First-principles data

With HSE, we obtain for InGa3Al4P8 (space group R3m) a calculated band gap of 1.86 eV.
Calculations on Ag2AlInS2Se2 (space group #5) with HSE yield a calculated band gap of 1.95 eV.